{"formula": "Br5 K2 Tl3", "sg": "#12", "xc": "r2SCAN+rVV10", "shortest Tl–Br distance [angstrom]": 3.15, "shortest K–Br distance [angstrom]": 3.34}
{"formula": "Ca1 Sr1 Te4 Y2", "sg": "#10", "xc": "r2SCAN+rVV10", "density of electronic states at ε_F [per eV per atom]": 0.44}